According to DFT (LDA), BaSrCa2N8 (P2, monoclinic) (remark: doubtful: it includes the strain energy of another functional's geometry) has an enthalpy of mixing ΔH_mix from the C2 end members SrCaN4 and BaCaN4 of 8.339 meV per atom.